Computed values

compound, system, method, remark, result
amorphous Ga-Zn mixed oxide with a molar Ga-to-Zn ratio of 1:2, "Zn atom (bonded to 4 O at 1.90 to 2.23 Å), pristine, quenched model 6", r²SCAN with semicore states, such values missed their lab check; a learned potential made the glass, quadrupole coupling C_Q of ⁶⁷Zn 39.3 MHz
amorphous Ga-Zn mixed oxide with a molar Ga-to-Zn ratio of 1:5, "Zn atom (bonded to 4 O; 3.61 Å from the defect) at an O vacancy (charge 0; the missing O was bonded to 4 Zn; nearest metals Zn at 1.5 Å, Zn at 1.8 Å, Zn at 1.9 Å, Zn at 2.5 Å and Zn at 3.3 Å)", DFT-r2SCAN, such values missed their lab check; a learned potential made the glass, quadrupole coupling C_Q of ⁶⁷Zn -10.6 MHz; field-gradient asymmetry η 0.84